DFT results

1. F6GeLiTl (space group P312, No. 149): LDA average electron effective mass 0.55 mₑ
2. Sr2Y2AgAuSe2Te4 (space group Amm2): r²SCAN average electron effective mass 0.63 mₑ
3. BaGa2GeIn (space group Imm2, No. 44): r²SCAN electrical resistivity at 300 K 27.5 uOhm cm
4. B4Co2LaRu2Y (space group C222, No. 21): r²SCAN lowest ω_opt(Γ) (< 0 if imaginary) 108.7 1/cm